{"formula": "AlMn4Ti3H", "sg": "Pmmm", "xc": "GGA-PBEsol", "magnetic moment per atom [μ_B/atom]": 0.38}
{"formula": "ScLa2N3", "sg": "P2_1/m", "xc": "r²SCAN", "magnetic moment per atom [μ_B/atom]": 0.00}
{"formula": "AlCo4", "sg": "I4/m", "xc": "r²SCAN", "magnetic moment per atom [μ_B/atom]": 1.30}
{"formula": "LaBO3", "sg": "R3m", "xc": "HSE", "magnetic moment per atom [μ_B/atom]": 0.00}
{"formula": "MoAuGeP3", "sg": "R3m", "xc": "r²SCAN+rVV10", "magnetic moment per atom [μ_B/atom]": 0.00}
{"formula": "Mn3CaO4", "sg": "Pmn2_1", "xc": "r²SCAN", "magnetic moment per atom [μ_B/atom]": 0.00}
{"formula": "AgPd3Ge", "sg": "P-1", "xc": "r²SCAN", "magnetic moment per atom [μ_B/atom]": 0.00}
{"formula": "IrBi2O6", "sg": "Pbca", "xc": "r²SCAN+rVV10", "remark": "the magnetic order is undecided", "magnetic moment per atom [μ_B/atom]": 0.13}
{"formula": "InVRh2", "sg": "Fm-3m", "xc": "r²SCAN", "magnetic moment per atom [μ_B/atom]": 0.00}
{"formula": "AgI", "sg": "F-43m", "xc": "r²SCAN", "magnetic moment per atom [μ_B/atom]": 0.00}
{"formula": "RhYLa2O6", "sg": "Pmc2_1", "xc": "r²SCAN", "magnetic moment per atom [μ_B/atom]": 0.00}
{"formula": "VO", "sg": "P6_3/mmc", "xc": "r²SCAN+U", "magnetic moment per atom [μ_B/atom]": 0.00}
{"formula": "Mo4Si", "sg": "P213", "xc": "r²SCAN", "magnetic moment per atom [μ_B/atom]": 0.00}
{"formula": "Bi4HgAu5Cs5", "sg": "P2/c", "xc": "r²SCAN", "magnetic moment per atom [μ_B/atom]": 0.00}
{"formula": "TiFe2", "sg": "P63/mmc", "xc": "r²SCAN", "magnetic moment per atom [μ_B/atom]": 1.13}
{"formula": "NbBiSe4", "sg": "P3", "xc": "r²SCAN+rVV10", "remark": "the magnetic order is undecided", "magnetic moment per atom [μ_B/atom]": 0.15}
{"formula": "BaSnSb2S6", "sg": "C2/c", "xc": "r²SCAN+rVV10", "magnetic moment per atom [μ_B/atom]": 0.00}
{"formula": "HfNbFe4Sn2", "sg": "P4/mmm", "xc": "r²SCAN", "magnetic moment per atom [μ_B/atom]": 0.00}
{"formula": "Cu3V5Nb2", "sg": "Pmm2", "xc": "r²SCAN", "magnetic moment per atom [μ_B/atom]": 0.00}
{"formula": "RuNaO3", "sg": "Pnma", "xc": "r²SCAN", "magnetic moment per atom [μ_B/atom]": 0.00}
{"formula": "IrCrSi2", "sg": "Pnma", "xc": "r²SCAN", "magnetic moment per atom [μ_B/atom]": 0.80}
{"formula": "Re4Cu3O12", "sg": "Im-3", "xc": "r²SCAN+U", "magnetic moment per atom [μ_B/atom]": 0.05}
{"formula": "Sr5P2O2", "sg": "I4/mmm", "xc": "r²SCAN", "magnetic moment per atom [μ_B/atom]": 0.00}
{"formula": "Ni8Sr3B8", "sg": "C2/m", "xc": "r²SCAN", "magnetic moment per atom [μ_B/atom]": 0.00}